Calculated properties

Calculations on a sheet of WSeS [C2/m] (1 layer) with r2SCAN+rVV10 yield an electron affinity (EA) of 3.8 eV.
With HSE06@PBE, we obtain for a 2D sheet of monoclinic Bi3Sb3Se4Te5 [Cm, No. 8] (1 ML) (remark: doubtful) an electron affinity (EA) of 4.2 eV.
Calculations on the (1 0 0) orthorhombic SnSi2Ge3 surface [Pmn21, No. 31] (4.0 Å thick hydrogen-passivated film) with HSE06 yield an electron affinity (EA) of 2.6 eV.
With PBE, we obtain for the (10-10) trigonal In3AlGa2P3As3 surface [P31m, No. 157] (slab thickness = 12.3 Å) an electron affinity (EA) of 3.9 eV.
With r2SCAN+D3(BJ), we obtain for a (0 0 1)-oriented surface of cubic KH (potassium hydride) [Fm-3m, No. 225] (slab thickness = 5.6 Å) (remark: doubtful: the cell, or its vacuum, may be too small for this result) an electron affinity (EA) of 0.4 eV.
With RPBE+D3, we obtain for the (0 0 1) beta-beryllium monoxide surface (slab thickness = 4.0 Å) an electron affinity (EA) of 0.9 eV. As measured, BeO (P63mc) has an electron affinity of 1.5 eV.
With PBEsol, we obtain for a (11-20)-oriented surface of trigonal Ca2NH (dicalcium nitride hydride) [P-3m1, No. 164] (slab thickness = 10.4 Å) an electron affinity (EA) of 1.6 eV.
Calculations on a 2D sheet of ε-gallium monotelluride [P-6m2, No. 187] (3-layer stack) with HSE06@PBE yield an electron affinity (EA) of 3.9 eV.
Calculations on the (11-20) trigonal Ga3AlAs2Sb2 surface [P3m1, No. 156] (slab thickness = 6.3 Å) with PBE yield an electron affinity (EA) of 4.5 eV.
With PBEsol, we obtain for a 2D sheet of As4Se3S3 (remark: doubtful) an electron affinity (EA) of 3.9 eV.
With PBE+D4, we obtain for the (11-20) rhombohedral CdZnSeTe surface [R3m, No. 160] (slab thickness = 12.7 Å) an electron affinity (EA) of 4.0 eV.
With HSE06@PBE, we obtain for the (11-20) trigonal InGaP2 surface [P3m1, No. 156] (slab thickness = 4.0 Å) an electron affinity (EA) of 3.5 eV.